Computed values

## PSrV (space group P4/nmm, #129)
r2SCAN+rVV10 results
slope of ln(magnetic moment) vs. ln(volume): 2.20
K: 38.2 GPa

## ScMgZrZn (space group P4mm)
r2SCAN results
slope of ln(magnetic moment) vs. ln(volume): 3.69
K: 70.7 GPa